Simulation summary

MoOCl4* + BH2* → MoOCl3* + BH2Cl* on Mo(321) was studied in r2SCAN+rVV10//rev-vdW-DF2 (remark: this method puts whole depositions too far uphill), where its ΔEr (each adsorbed species calculated separately) equals -0.10 eV.
Ru(CH2CHCHCH2)(ads) → Ru(CH2CHCCH2)(ads) + H(ads) on the Ru(10-15) surface was studied in optB88-vdW//rev-vdW-DF2 (remark: this method puts whole depositions too far uphill), where its ΔEr (each adsorbed species calculated separately) equals 0.20 eV.